[r2SCAN+rVV10] Ca5Bi6NiO12Cl6 (Amm2): heat of formation = -2.10 eV atom⁻¹
[hybrid DFT (HSE06)] La2CuAlO6 (R32): heat of formation = -2.71 eV atom⁻¹